Computed values

Within r²SCAN, LaAu4Ge (space group Cmcm) is found to have a free-carrier plasma energy without interband screening of 4.10 eV, a minimum unscreened plasma energy over polarizations of 2.98 eV, a lowest-energy plasmon of 11.97 eV, a Q_LSP (−ε′/ε″) at 633 nm of 0.25, a total solar absorptance of an opaque surface of 38 % and a visible light transmission (VLT) through a 10 nm film of 28 %.